Calculated properties

Task: estimate the r2SCAN result for the (111) facet of Rb2PoBr6 (Fm-3m, No. 225) (6.2 Å thin film).
Answer: EA 3.66 eV